| Formula | System | Theory | Remark | Result |
|---|---|---|---|---|
| clean ruthenium (0001) surface | reaction Hf(NMe2)4 → Hf(NMe2)3* + NMe2* (Hf(NMe2)4 = tetrakis(dimethylamido)hafnium) at a full inhibitor layer of ethanethiol (bound by EtSH → C2H5S* + ½ H2; 6.3 per nm²), 1.57 nm² of surface per supercell | optB88-vdW//r2SCAN+rVV10 | not checked against measurements; a structure isn't fully relaxed; from a constrained structure, not a true saddle | energy of the transition state with respect to the separated reactants 4.00 eV; E<sub>a</sub> from the adsorbed state 4.78 eV; inhibitor-induced shift in transition-state energy (inhibited minus uninhibited surface, each at its best site) 6.57 eV |
| a-HfO<sub>2</sub> with a surface OH coverage of 6.7 per nm² | reaction O-H* + HfI4 → O-HfI3* + HI at a full inhibitor layer of butylphosphonic acid (bound by BuPO3H2 + OH* → PC4H10O3* + H2O; 3.3 per nm²), 1.19 nm² of surface per supercell | r2SCAN+rVV10 | not checked against measurements; from a constrained structure, not a true saddle; one patch of a glass that a learned potential made; the true top may be higher | energy of the transition state with respect to the separated reactants 0.61 eV; E<sub>a</sub> from the adsorbed state 1.22 eV; inhibitor-induced shift in transition-state energy (inhibited minus uninhibited surface, each at its best site) 2.75 eV |
| native copper oxide modeled as Cu<sub>2</sub>O(100) with 5.6 bridging OH nm⁻² | reaction Ru(PhEt)(Et-chd) → Ru(PhEt)* + Et-chd (Ru(PhEt)(Et-chd) = (1-ethyl-1,4-cyclohexadiene)(ethylbenzene)ruthenium), 1.43 nm² of surface per supercell | HSE06-D3(BJ)//r2SCAN+rVV10 | r2SCAN+rVV10 missed its lab check on barriers; a higher saddle may lie on the way; a lower path may exist | energy of the transition state with respect to the separated reactants 1.17 eV |
| amorphous SiO2 with 4.1 OH per nm² | reaction Ru(tmm)(CO)3 → Ru(tmm)(CO)2* + CO (Ru(tmm)(CO)3 = tricarbonyl(trimethylenemethane)ruthenium) at a full inhibitor layer of (dimethylamino)trimethylsilane (bound by SiMe3(NMe2) + H* → SiC3H9* + C2H7N; 2.8 per nm²), less one molecule per cell,, 1.45 nm² cell | HSE06-D3(BJ)//r2SCAN+rVV10 | not checked against measurements; one patch of a glass that a learned potential made; the slab has a lower form | energy of the transition state with respect to the separated reactants 1.27 eV; E<sub>a</sub> from the adsorbed state 1.91 eV; inhibitor-induced shift in transition-state energy (inhibited minus uninhibited surface, each at its best site) 0.32 eV; adsorbed-product state energy with respect to the isolated reactants 0.79 eV; reaction energy to the fully separated products, referenced to the separated reactants 1.03 eV |
| amorphous SiBCN containing 8 atomic percent hydrogen (modeled as Si<sub>28</sub>B<sub>24</sub>N<sub>54</sub>C<sub>8</sub>H<sub>10</sub>) | reaction Si-N + H2O → Si-OH + H-N of one molecule with one Si-N bond, average of 3 typical bonds | r2SCAN+rVV10 | barely checked against measurements; the glass is a bond-switching model; this glass's gap and easiest reactions may be those of defects; probably about 0.2 eV too low, to judge by coupled cluster on molecules; many such bonds gave no path; at some sites the attacked bond doesn't fully break | reaction barrier measured from the free molecule and the empty glass 1.99 eV |
| a-WO<sub>3</sub> with 4.1 OH/nm² (W native oxide model) | reaction O-H* + Ru(tmm)(CO)3 → O-Ru(CO)3(tmm·H)* (Ru(tmm)(CO)3 = tricarbonyl(trimethylenemethane)ruthenium) at a full inhibitor layer of butylphosphonic acid (bound by BuPO3H2 + OH* → PC4H10O3* + H2O; 1.4 per nm²), less one molecule per cell,, 1.46 nm² of surface per supercell | r2SCAN+rVV10 | not checked against measurements; from a constrained structure, not a true saddle; one patch of a glass that a learned potential made | energy of the transition state with respect to the separated reactants -0.13 eV; E<sub>a</sub> from the adsorbed state 0.62 eV; inhibitor-induced shift in transition-state energy (inhibited minus uninhibited surface, each at its best site) -0.35 eV |
| amorphous-phase Al<sub>2</sub>O<sub>3</sub> | reaction Al-O + NH3 → Al-NH2 + H-O of one molecule with one Al-O bond, minimum encountered when sampling such bonds | r2SCAN+rVV10 | barely checked against measurements; a learned potential made the glass; probably about 0.2 eV too low, to judge by coupled cluster on molecules; the search is unsure in glasses with a metal; the molecule may have easier ways to react; includes a lasting rearrangement of the glass | reaction barrier measured from the free molecule and the empty glass 0.34 eV |
| hydroxylated m-ZrO<sub>2</sub>(-111) with 4.5 bridging OH/nm² | reaction O-H* + Ru(EtCp)2 → O-Ru(EtCp)* + EtCpH (Ru(EtCp)2 = bis(ethylcyclopentadienyl)ruthenium) at a full inhibitor layer of acetylacetone (enol) (bound by Hacac + OH* → C5H7O2* + H2O; 3.0 per nm²), 1.33 nm² of surface per supercell | r2SCAN+rVV10 | not checked against measurements; from a constrained structure, not a true saddle | energy of the transition state with respect to the separated reactants 4.73 eV; E<sub>a</sub> from the adsorbed state 5.44 eV; inhibitor-induced shift in transition-state energy (inhibited minus uninhibited surface, each at its best site) 3.94 eV |